First-principles data

Formula	Space group	Case	Method	Remark	Result
L12 AuCu3(111) slab	Pm-3m, cubic	10.9 Å thick layer	MACE-MPA-0 (machine-learned potential)	-	γ_surf 0.99 J/m^2
GaAlP2(11-20) slab	P3m1, trigonal	5.8 Å thick layer	HSE06@PBE	-	ionization potential (IP) 6.20 eV
In3Al2BP3Sb3	P31m, trigonal	-	PET-OMat-S (machine-learned potential)	-	polycrystalline longitudinal elastic wave velocity v_l 4.689 km/s; polycrystalline shear wave velocity 2.647 km/s; θ_D from elastic constants 295.7 K
PdSeS(010) slab	P2_1/c, monoclinic	5.8 Å thick layer	PET-OMAD-S (machine-learned potential)	-	γ_surf 0.45 J/m^2
RuCo5(001) slab	P2/m, monoclinic	12.4 Å thick layer	DFT-PBE	-	density of electronic states g(E) within roughly 0.2 eV on either side of the Fermi level 1.055 states/eV per atom; spin polarization P close to the Fermi level -41.25 %; maximum spin magnetic moment on a single atom 1.931 Bohr magnetons
WMo	Cmmm	(100) surface, 9.5 Å film	rev-vdW-DF2	-	WF 4.33 eV
K4Ta2Sb2O11N	Pm, monoclinic	dopants far apart	DFT-r2SCAN	doubtful: it includes the strain energy of another functional's geometry	pairwise interaction energy ΔE_int (positive = repulsive) -0.561 eV
SnSiGe2	P3m1	-	DFT-r2SCAN	-	density of electronic states g(E) within roughly 0.4 eV on either side of the Fermi level 0.049 states/eV per atom